Q: What does hybrid DFT (HSE06) give for orthorhombic TiLa₃O₄Cl₅ (space group Pnma) (ε_biax = -2% in the (100) plane)?
A: The volume is 19.0 Å³ per atom.

Task: estimate the r2SCAN+SOC result for monoclinic CdPd₂ (space group C2/m).
Answer: volume 16.2 Å³ per atom

Task: estimate the DFT (PBEsol) result for cubic In₂Ca₆O (space group Fm3̄m).
Answer: volume 26.6 Å³ per atom

Task: estimate the rev-vdW-DF2 result for trigonal ZnSnTe₂ (space group P3m1).
Answer: volume 33.6 Å³ per atom

Q: What does r2SCAN+D3(BJ)-ATM give for orthorhombic C₂H₂N₂O (space group Pnma) (at a pressure of 4 GPa)?
A: The volume is 9.1 Å³ per atom.

Task: estimate the SevenNet-l3i5 (machine-learned potential) result for hexagonal Al₆In₂Mn (space group P6̄2c).
Answer: volume 18.6 Å³ per atom

Q: What does PET-OMat-S (machine-learned potential) give for Sn4Ge3Si3 (space group Imm2) (-1.5% biaxial strain in the (001) plane)?
A: The volume is 27.0 Å³ per atom.

Task: estimate the DFT (r2SCAN) result for Sc5SeS4 (space group Immm) (-1.5% uniaxial strain along [100]).
Answer: volume 18.1 Å³ per atom